With r2SCAN+D3(BJ), we obtain for P_Se (site 1 of 5) in Hf3Zr2Se10 [#164] (on 1 of 30 sublattice sites) a substitutional energy of 2.20 eV.
Calculations on SrAuSi3 (100) [#107] (film thickness 6.6 Å) with r²SCAN yield a work function φ of 3.98 eV.
With r2SCAN+D4, we obtain for Bi4Se3S3 [#10] a volume per atom of 27.9 Å3/atom.
Calculations on CuBi [#194] with PBE+D3 yield a near-Fermi-level density of states (DOS, window half-width ≈ 0.2 eV) of 0.410 states/eV per atom and an average Fermi velocity of 8.684 10⁵ m/s.
With PBEsol, we obtain for Li4TaBiV2O12 [R3] a volume per atom of 10.1 Å3/atom.
Calculations on Li3As (11-20) [#191] (film thickness 11.3 Å) with HSE06@PBE yield an EA of 2.99 eV.
Calculations on H_i⁰ in rocksalt HfC [#225] (calculated in a cell of 32 atoms) with rSCAN yield a near-Fermi-level density of states (DOS, window half-width ≈ 0.4 eV) of 0.123 states/eV per atom.
In experiments on Ta2O5 (phase not stated), the formation enthalpy is -488.8 kcal/mol (298 K, combustion calorimetry). With vdW-DF, we obtain for Ta2O5 [#59] (remark: doubtful: it includes the strain energy of another functional's geometry) a formation enthalpy of -3.05 eV per atom.
With PBE, we obtain for Hf2Zr3C2N3 (010) [#71] (film thickness 9.1 Å) a work function φ of 2.34 eV.
With PBE, we obtain for a neutral Ge interstitial in Si4GeC3 [P-43m] (32-atom cell) a largest host-atom relaxation distance of 1.765 Å.
With PBE, we obtain for PtTe (10-11) [#166] (film thickness 13.5 Å) (remark: doubtful: it includes the strain energy of another functional's geometry) an E_surf of 0.69 J m-2.
Calculations on Cl_Se (next to 3 Ge) in a sheet of GeSb2Se4 (on 1 of 16 sublattice sites) with PBEsol (remark: doubtful) yield a cell spin magnetic moment of 0.310 μ_B and a maximum site-projected spin moment of 0.011 μ_B.